Computed values

When tetragonal AlGaIn₂Sb₂As₂ (P-4m2) (4/4 SL) is calculated with PET-MAD-S 1.6 (machine-learned potential), the V/N is 28.6 Å^3/atom.
We ran r²SCAN on trigonal Nb₂TiHfC₂N₂ (P3m1) (1/1 SL) and found that its computed E_gap is 0.00 eV.
When TaWN (R-3m) (2 + 2 superlattice) is calculated with LDA, the heat of formation is -0.69 eV per atom.
When WMoSe2S2 (P-6m2) (2 + 2 superlattice) is calculated with rVV10, the hole effective mass (harmonic mean over directions) is 0.800 m0, the polycrystalline shear modulus in the Voigt-Reuss-Hill approximation is 34.94 GPa, the VRH Young's modulus is 86.43 GPa, the elastic stiffness coefficient c11 is 192.7 GPa, the elastic stiffness coefficient c12 is 46.66 GPa and the elastic stiffness coefficient c13 is 13.47 GPa.
When monoclinic TaZrGe₂Si₂ (C2) (1/1 SL) is calculated with PET-MAD-S 1.6 (machine-learned potential), the polycrystalline shear modulus in the Voigt-Reuss-Hill approximation is 96.34 GPa, the VRH Young's modulus is 233.6 GPa, the highest zone-center phonon frequency of the computed cell is 370.3 1/cm, the Poisson's ratio from the Hill-averaged bulk and shear moduli is 0.212, the longitudinal acoustic velocity (polycrystalline average) is 5.701 km s⁻¹ and the polycrystalline transverse sound velocity is 3.445 km s⁻¹.
When tetragonal Pd₄Sr₂As₂SbP (P4mm) (1/1 SL) is calculated with MACE-MPA-0 (machine-learned potential), the polycrystalline shear modulus in the Voigt-Reuss-Hill approximation is 25.89 GPa, the VRH Young's modulus is 69.44 GPa, the Poisson's ratio from the Hill-averaged bulk and shear moduli is 0.341, the longitudinal acoustic velocity (polycrystalline average) is 3.848 km s⁻¹, the polycrystalline transverse sound velocity is 1.889 km s⁻¹ and the Debye temperature from elastic wave velocities is 230.1 K.
When rhombohedral CdPbSeS (R3m) is calculated with LDA, the heat of formation is -0.54 eV per atom.
When In2Al2SbAsP2 (Pmm2) (1 + 1 superlattice) is calculated with LDA, the bulk modulus K is 68 GPa.